DFT results

Within HSE06 on r2SCAN+rVV10 geometries, the SnS-type monolayer Pb$_2$SSe with Pb and S in the upper half and Pb and Se in the lower half (uniform polarization switching, lattice not relaxed along the path) (remark: not checked against measurements; not at this method's own saddle) is found to have a switching barrier of 2.00 meV per 4-atom cell.